Computed values

a-Ge10Sb24Se66 | r2SCAN+rVV10 (remark: a learned potential made the glass; its conductivities tend to be high) | Cahill–Pohl κ_min at room temperature 0.26 W/m·K | Cahill minimum lattice thermal conductivity κ_min at high temperature 0.27 W/m·K | longitudinal sound velocity 2.25 km s⁻¹ | shear sound velocity 1.21 km s⁻¹
a-Al0.25Hf0.125O0.625, Ga on the Al site | HSE (remark: this method failed its lab check; a learned potential made the glass) | SD of the (0/-1) level above EV over sites 0.29 eV | SD of the (-1/-2) level above EV over sites 0.54 eV | SD of the (0/-2) level above EV over sites 0.26 eV